Simulation summary

HSE06-D3(BJ)//r2SCAN+rVV10 gives dicarbonyl(cyclopentadienyl)cobalt adsorbed on a full inhibitor layer of bis(dimethylamino)dimethylsilane (bound by SiMe2(NMe2)2 + H* → SiC4H12N* + C2H7N; 0.7 per nm²) on methylated amorphous SiO2 with 2.8 × 10¹⁴ Si-CH3/cm² and 1.4 × 10¹⁴ OH/cm² (SiOCH model) (1.45 nm² cell) (remark: not checked against measurements; one patch of a glass that a learned potential made; the slab may have a lower form) an adsorption energy for molecular (undissociated) adsorption, negative if favourable of -0.61 eV. optB88-vdW//r2SCAN+rVV10 predicts that pentakis(dimethylamido)tantalum adsorbed on a full inhibitor layer of acetic acid (bound by AcOH → C2H3O2* + ½ H2; 7.4 per nm²), less one molecule per cell, on bare W(110) (1.48 nm² cell) (remark: not checked against measurements) has an adsorption energy for molecular (undissociated) adsorption, negative if favourable of -0.80 eV. optB88-vdW//r2SCAN+rVV10 predicts that RuO4 adsorbed on pristine Ru(0001) (1.01 nm² cell) (remark: not checked against measurements; a lower, reacted state exists) has an adsorption energy for molecular (undissociated) adsorption, negative if favourable of -4.15 eV.